amorphous SiO2 with 4.1 OH per nm², reaction [C5H13O2Si]* + Ru(dmbd)(CO)3 → [C5H13O2Si]Ru(dmbd)(CO)2* + CO (Ru(dmbd)(CO)3 = tricarbonyl(2,3-dimethylbutadiene)ruthenium) at a full inhibitor layer of trimethoxy(propyl)silane (bound by Si(nPr)(OMe)3 + H* → SiC5H13O2* + CH4O; 2.8 per nm²), 1.45 nm² cell, gas at 10 Pa / transition-state theory on HSE06-D3(BJ)//r²SCAN+rVV10 (remark: not checked against measurements; one patch of a glass that a learned potential made; the slab has a lower form; with estimated vibrations) / common logarithm of the net per-site reaction rate in s⁻¹ at 150 °C, competition from other reactions ignored -22.5 / common logarithm of the net per-site reaction rate in s⁻¹ at 250 °C, competition from other reactions ignored -18.8 / common logarithm of the net per-site reaction rate in s⁻¹ at 350 °C, competition from other reactions ignored -16.4
bare TiN(100), reaction MoCl5 → MoCl4* + Cl* at a full inhibitor layer of HCOOH (bound by HCOOH → CHO2* + ½ H2; 5.6 per nm²), 1.78 nm² cell, gas at 10 Pa / transition-state theory on optB88-vdW//r²SCAN+rVV10 (remark: not checked against measurements; a product has no bond to the surface, and might desorb; each molecule is taken to wait as the bound ion; no saddle was found; the adsorbed precursor is ionized, so this holds only at about one per cell; the product can fall back, so it assumes a further step that takes 1 s; the products lie above the transition state; with estimated vibrations) / common logarithm of the net per-site reaction rate in s⁻¹ at 250 °C, competition from other reactions ignored -19.4 / common logarithm of the net per-site reaction rate in s⁻¹ at 400 °C, competition from other reactions ignored -18.4 / common logarithm of the net per-site reaction rate in s⁻¹ at 550 °C, competition from other reactions ignored -17.7
amorphous HfO2 film surface with an areal OH density of 6.7/nm², reaction [I]* + HfCp(NMe2)3 → NMe2* + [I]Hf(C5H5)(NMe2)2 (HfCp(NMe2)3 = (cyclopentadienyl)tris(dimethylamido)hafnium) at a full inhibitor layer of iodoethane (bound by EtI → C2H5* + I*; 1.7 per nm²), 1.19 nm² cell, gas at 10 Pa / transition-state theory on rev-vdW-DF2//r²SCAN+rVV10 (remark: not checked against measurements; from a constrained structure, not a true saddle; one patch of a glass that a learned potential made; other bonds change too; with estimated vibrations) / common logarithm of the net per-site reaction rate in s⁻¹ at 150 °C, competition from other reactions ignored -12.3 / common logarithm of the net per-site reaction rate in s⁻¹ at 250 °C, competition from other reactions ignored -11.3 / common logarithm of the net per-site reaction rate in s⁻¹ at 350 °C, competition from other reactions ignored -10.6
clean (111) surface of copper, reaction Zr(NMe2)4 → C8H23N4Zr* + H* (by C-H scission; Zr(NMe2)4 = tetrakis(dimethylamido)zirconium) at a full inhibitor layer of butanethiol (bound by BuSH → C4H9S* + ½ H2; 6.1 per nm²), less one molecule per cell,, 1.48 nm² cell, gas at 10 Pa / transition-state theory on r²SCAN+rVV10 (remark: not checked against measurements; a product has no bond to the surface, and might desorb; with estimated vibrations) / common logarithm of the net per-site reaction rate in s⁻¹ at 150 °C, competition from other reactions ignored -29.6 / common logarithm of the net per-site reaction rate in s⁻¹ at 250 °C, competition from other reactions ignored -24.8 / common logarithm of the net per-site reaction rate in s⁻¹ at 350 °C, competition from other reactions ignored -21.5
Si(110), with one H on each top Si atom, reaction Si-H* + SiCl4 → Si-Cl* + SiHCl3, 1.25 nm² cell, gas at 10 Pa / transition-state theory on optB88-vdW//r²SCAN+rVV10 (remark: r2SCAN+rVV10 missed its lab check on sticking probabilities) / common logarithm of the net per-site reaction rate in s⁻¹ at 150 °C, competition from other reactions ignored -17.9 / common logarithm of the net per-site reaction rate in s⁻¹ at 250 °C, competition from other reactions ignored -14.4 / common logarithm of the net per-site reaction rate in s⁻¹ at 350 °C, competition from other reactions ignored -12.0 / common logarithm of the net per-site reaction rate in s⁻¹ at 450 °C, competition from other reactions ignored -10.3
amorphous Si3N4 with 4.3×10¹⁴ cm⁻² NH2 and 4.3×10¹⁴ cm⁻² NH, reaction RuO4 → RuO4* (in which the surface's Si-N bond parts) at a full inhibitor layer of benzenethiol (bound by PhSH + NH2* → C6H5S* + NH3; 3.4 per nm²), 1.16 nm² cell, gas at 10 Pa / transition-state theory on r²SCAN+rVV10 (remark: not checked against measurements; from a constrained structure, not a true saddle; its edge-sharing tetrahedra may be unusually reactive; one patch of a glass that a learned potential made; the final products' energy is unknown; the slab has a lower form; with estimated vibrations) / common logarithm of the net per-site reaction rate in s⁻¹ at 150 °C, competition from other reactions ignored -30.3 / common logarithm of the net per-site reaction rate in s⁻¹ at 250 °C, competition from other reactions ignored -24.3 / common logarithm of the net per-site reaction rate in s⁻¹ at 350 °C, competition from other reactions ignored -20.3
amorphous Al2O3 with 7.2 OH per nm², reaction O-H* + MoCl5 → O-MoCl4* + HCl at a full inhibitor layer of dichlorodimethylsilane (bound by SiMe2Cl2 + H* → SiC2H6Cl* + HCl; 3.6 per nm²), 1.11 nm² cell, gas at 10 Pa / transition-state theory on optB88-vdW//r²SCAN+rVV10 (remark: not checked against measurements; from a constrained structure, not a true saddle; one patch of a glass that a learned potential made; the final products' energy is unknown; the slab has a lower form; with estimated vibrations) / common logarithm of the net per-site reaction rate in s⁻¹ at 250 °C, competition from other reactions ignored -42.4 / common logarithm of the net per-site reaction rate in s⁻¹ at 400 °C, competition from other reactions ignored -33.5 / common logarithm of the net per-site reaction rate in s⁻¹ at 550 °C, competition from other reactions ignored -27.8
amorphous Ta2O5 with 4.7 OH per nm², reaction [C6H6N]* + Ru(tmm)(CO)3 → [C6H6N]Ru(tmm)(CO)2* + CO (Ru(tmm)(CO)3 = tricarbonyl(trimethylenemethane)ruthenium) at a full inhibitor layer of aniline (bound by aniline + OH* → C6H6N* + H2O; 3.9 per nm²), 1.27 nm² cell, gas at 10 Pa / transition-state theory on optB88-vdW//r²SCAN+rVV10 (remark: not checked against measurements; one patch of a glass that a learned potential made; the slab has a lower form; with estimated vibrations) / common logarithm of the net per-site reaction rate in s⁻¹ at 150 °C, competition from other reactions ignored -22.1 / common logarithm of the net per-site reaction rate in s⁻¹ at 250 °C, competition from other reactions ignored -18.0 / common logarithm of the net per-site reaction rate in s⁻¹ at 350 °C, competition from other reactions ignored -15.2
clean (110) surface of molybdenum, reaction C4H10N* → C4H9* + HN* at a full inhibitor layer of butylamine (bound by BuNH2 → C4H10N* + ½ H2; 5.9 per nm²), 1.54 nm² cell / transition-state theory on optB88-vdW//r²SCAN+rVV10 (remark: r2SCAN+rVV10 missed its lab check on layers' densities and losses; the loss may only thin the layer; the product can fall back, so it assumes a further step that takes 1 s; the products may lie far above their lowest places; with estimated vibrations) / common logarithm of the net per-site reaction rate in s⁻¹ at 150 °C, competition from other reactions ignored -1.3 / common logarithm of the net per-site reaction rate in s⁻¹ at 250 °C, competition from other reactions ignored 1.4 / common logarithm of the net per-site reaction rate in s⁻¹ at 350 °C, competition from other reactions ignored 1.7 / common logarithm of the net per-site reaction rate in s⁻¹ at 450 °C, competition from other reactions ignored 1.5
clean (0001) surface of ruthenium, reaction Hf(MeCp)2Me(OMe) → Hf(MeCp)2(OMe)* + Me* (Hf(MeCp)2Me(OMe) = methoxo(methyl)bis(methylcyclopentadienyl)hafnium) at a full inhibitor layer of acetylacetone (enol) (bound by Hacac → C5H7O2* + ½ H2; 2.5 per nm²), 1.57 nm² cell, gas at 10 Pa / transition-state theory on r²SCAN+rVV10 (remark: not checked against measurements; from a constrained structure, not a true saddle; the product can fall back, so it assumes a further step that takes 1 s; with estimated vibrations) / common logarithm of the net per-site reaction rate in s⁻¹ at 150 °C, competition from other reactions ignored -8.9 / common logarithm of the net per-site reaction rate in s⁻¹ at 250 °C, competition from other reactions ignored -10.6 / common logarithm of the net per-site reaction rate in s⁻¹ at 350 °C, competition from other reactions ignored -11.7
amorphous TiO2 film surface with an areal OH density of 4.1/nm², reaction C5H13O3Si* + H2O → C5H14O3Si + OH* at a full inhibitor layer of trimethoxy(propyl)silane (bound by Si(nPr)(OMe)3 + H* → SiC5H13O2* + CH4O; 2.0 per nm²), 1.46 nm² cell, gas at 10 Pa / transition-state theory on ωB97M-V//r²SCAN+rVV10 (remark: r2SCAN+rVV10 missed its lab check on layers' densities and losses; one patch of a glass that a learned potential made; the loss may only thin the layer; the reference surface relaxed to a lower form; with estimated vibrations) / common logarithm of the net per-site reaction rate in s⁻¹ at 150 °C, competition from other reactions ignored -10.1 / common logarithm of the net per-site reaction rate in s⁻¹ at 250 °C, competition from other reactions ignored -6.7 / common logarithm of the net per-site reaction rate in s⁻¹ at 350 °C, competition from other reactions ignored -4.4 / common logarithm of the net per-site reaction rate in s⁻¹ at 450 °C, competition from other reactions ignored -3.0
bare W(110), reaction [CHO2]* + HfCp(NMe2)3 → NMe2* + [CHO2]Hf(C5H5)(NMe2)2* (HfCp(NMe2)3 = (cyclopentadienyl)tris(dimethylamido)hafnium) at a full inhibitor layer of HCOOH (bound by HCOOH → CHO2* + ½ H2; 7.4 per nm²), 1.48 nm² cell, gas at 10 Pa / transition-state theory on rev-vdW-DF2//r²SCAN+rVV10 (remark: not checked against measurements; from a constrained structure, not a true saddle; the final products' energy is unknown; with estimated vibrations) / common logarithm of the net per-site reaction rate in s⁻¹ at 150 °C, competition from other reactions ignored -60.3 / common logarithm of the net per-site reaction rate in s⁻¹ at 250 °C, competition from other reactions ignored -50.2 / common logarithm of the net per-site reaction rate in s⁻¹ at 350 °C, competition from other reactions ignored -43.2
clean (111) surface of iridium, reaction Ru(tmm)(CO)3 → C7H5O3Ru* + H* (by C-H scission; Ru(tmm)(CO)3 = tricarbonyl(trimethylenemethane)ruthenium), 1.02 nm² cell, gas at 10 Pa / transition-state theory on r²SCAN+rVV10 (remark: this method missed its lab check on sticking probabilities; assumes that the H is carried off; the adsorbed molecule has a nearly broken bond; with estimated vibrations) / common logarithm of the net per-site reaction rate in s⁻¹ at 150 °C, competition from other reactions ignored 4.2 / common logarithm of the net per-site reaction rate in s⁻¹ at 250 °C, competition from other reactions ignored 4.2 / common logarithm of the net per-site reaction rate in s⁻¹ at 350 °C, competition from other reactions ignored 4.1 / common logarithm of the net per-site reaction rate in s⁻¹ at 450 °C, competition from other reactions ignored 4.1
amorphous MoO3 with 4.1 OH per nm² (a model of molybdenum's native oxide), reaction O-H* + HfCp2Cl2 → O-Hf(C5H5)2Cl* + HCl (HfCp2Cl2 = dichlorobis(cyclopentadienyl)hafnium), 1.46 nm² cell, gas at 10 Pa / transition-state theory on HSE06-D3(BJ)//r²SCAN+rVV10 (remark: r2SCAN+rVV10 missed its lab check on sticking probabilities; from a constrained structure, not a true saddle; one patch of a glass that a learned potential made; with estimated vibrations) / common logarithm of the net per-site reaction rate in s⁻¹ at 150 °C, competition from other reactions ignored 4.1 / common logarithm of the net per-site reaction rate in s⁻¹ at 250 °C, competition from other reactions ignored 4.0 / common logarithm of the net per-site reaction rate in s⁻¹ at 350 °C, competition from other reactions ignored 3.7 / common logarithm of the net per-site reaction rate in s⁻¹ at 450 °C, competition from other reactions ignored 3.2